Computed values

| Compound | Symmetry | Method | Absorption cross section per unit volume of a small sphere in water from 400 to 700 nm [μm²/μm³] | Absorption cross section per unit volume of a small sphere in water from 700 to 1350 nm [μm²/μm³] |
|---|---|---|---|---|
| CaHf₂Pd₃ | P4/mmm, tetragonal | r²SCAN | 28 | 6.6 |
| La2Ir4Ga3Sb | P-4m2 | r²SCAN | 16 | 4.6 |